{"formula": "non-crystalline InGaZnO₄", "case": "Ga atom (bonded to 4 O at 1.80 to 1.90 Å), quenched sample no. 2, free of defects", "xc": "HSE06 on r²SCAN geometries", "remark": "such values missed their lab check; a learned potential made the glass", "⁷¹Ga quadrupole coupling constant (C_Q) [MHz]": 17.9}